AlGa3P4 [C222_1], Zn substitutional on Ga (ZnGa) (site 1 of 2), substitution level 1/12; hybrid DFT (HSE06) (remark: doubtful: it includes the strain energy of another functional's geometry); substitution energy E_sub 1.48 eV
CsGdTe4 [P4/nbm], (100) surface, 6.8 Å film; DFT (r2SCAN); E_vac − E_VBM 4.91 eV